First-principles data

formula & case & functional & remark & mean F-Zr ICOHP (added F bonded to 1 Zr) [eV] & mean F-Zr bond order ICOBI (added F bonded to 1 Zr) \\
\hline
fluorinated m-ZrO₂(001), 7.5 bridging F nm⁻², after an uptake of 3.7 HF nm⁻² & simulation cell with a 1.07 nm² cross-section parallel to the surface & r²SCAN+rVV10 & from a provisional projection & -6.39 & 0.80 \\